Simulation summary

| Crystal | Symmetry | System | Method | Remark | Total magnetic moment per atom [Bohr magnetons per atom] | experiment |
|---|---|---|---|---|---|---|
| FeS | P4/nmm | - | WC | not the ground state | 0.65 | - |
| NaLaRu2O6 | P4/mmm | on the lattice of NaLaSn2O6 | r2SCAN | - | 0.41 | - |
| Co2FeMg | Fm-3m, cubic | - | revPBE | - | 1.25 | - |
| CuCrSnS4 | Imma | +3% shear strain between [100] and [001] | PBEsol+U | - | 0.00 | - |
| Li7Ni9Sb8 | Fm-3m, cubic | - | PBE | - | 0.00 | - |
| La2TiGaO6 | P4/mmm, tetragonal | - | PBE | - | 0.06 | - |
| HfZrVSe6 | - | 2D sheet | PBE | - | 0.21 | - |
| Cu2BiMn3O8 | P31c, trigonal | - | r2SCAN | - | 0.71 | - |
| CsVO2 | Cmce, orthorhombic | - | r2SCAN | - | 0.50 | - |
| Ca4FeWO8 | Cmmm, orthorhombic | - | PBE+U | - | 0.00 | - |
| VCrI6 | - | 2D sheet | HSE06 | - | 0.62 | - |
| CdFeTi2O6 | Pmc21, orthorhombic | - | PBE+U | - | 0.00 | - |
| full-Heusler MnPd2Ge | - | (001)-plane biaxial strain: +3%, cell clamped out of plane | PBEsol | - | 1.05 | unstrained MnPd2Ge (Fm-3m): saturation moment per atom = 0.8 μB |
| NaErS2 | R-3m, rhombohedral | - | PBE | - | 0.75 | - |
| NiMn | P4/mmm, tetragonal | - | PBE | - | 0.00 | - |
| CaMg2Fe2O5 | Cm, monoclinic | - | r2SCAN | - | 0.00 | - |